Simulation summary

Formula & Symmetry & Theory & Mean distance from the Ti site to its 6 nearest neighbours [Å] \\
\hline
WTiTe4 & Cm, #8 & rev-vdW-DF2 & 2.777 \\
Ge3TiO8 & P2/m, #10 & DFT-PBEsol & 1.946 \\